Computed values

1. RuNiGe4 [R-3m], neutral Ru vacancy, 24-atom cell: DFT (LDA) density of states within about 0.4 eV of the Fermi energy 0.480 states/eV per atom
2. tetragonal NbTiSr₂O₆ [P4/mmm], arsenic substituting for oxygen (next to 2 Ti), 16.7% As: DFT-PBE density of states within about 0.4 eV of the Fermi energy 0.080 states/eV per atom
3. tetragonal AlZr₂ [I4/mcm], under -0.8% of biaxial strain in the (001) plane: DFT-PBE density of states within about 0.4 eV of the Fermi energy 1.054 states/eV per atom
4. tetragonal Co₉TaTi₂ [P4/mmm]: PW91 density of states within about 0.4 eV of the Fermi energy 1.309 states/eV per atom
5. ZrN [I4/mmm], neutral H interstitial, under +3% of biaxial strain in the (001) plane, 32-atom cell: DFT-PBE density of states within about 0.4 eV of the Fermi energy 0.335 states/eV per atom
6. hexagonal NiMnP [P6̄2m], copper substituting for nickel, 11.1% Cu: DFT (LDA) density of states within about 0.4 eV of the Fermi energy 0.700 states/eV per atom, total magnetic moment per cell 18.85 μB, maximum local spin moment 2.193 μB
7. orthorhombic IrTiO₄ [Cmmm]: DFT-PBE density of states within about 0.4 eV of the Fermi energy 0.381 states/eV per atom
8. hexagonal NbMoN₂ [P6̄m2]: DFT-PBE (remark: doubtful) density of states within about 0.4 eV of the Fermi energy 0.477 states/eV per atom
9. orthorhombic CuMg₆Sb [Amm2], neutral antisite copper on the antimony sublattice, 32-atom cell: DFT (LDA) density of states within about 0.4 eV of the Fermi energy 0.364 states/eV per atom
10. trigonal Si₂CGe [P3m1], neutral antisite silicon on the carbon sublattice, 36-atom cell: DFT-PBEsol density of states within about 0.4 eV of the Fermi energy 0.247 states/eV per atom
11. rhombohedral NbHfC₂ [R3̄m], neutral carbon vacancy, 28-atom cell: DFT-r2SCAN density of states within about 0.4 eV of the Fermi energy 0.268 states/eV per atom
12. orthorhombic V₂Nb₂CN₃ [Imm2], neutral nitrogen vacancy (next to 3 Nb and 3 V), 32-atom cell: DFT-r2SCAN (remark: doubtful) density of states within about 0.4 eV of the Fermi energy 0.404 states/eV per atom